Simulation summary

Sr2CaSi2O7 (P-42_1m)
functional: r2SCAN
formation energy from the elements: -3.25 eV/atom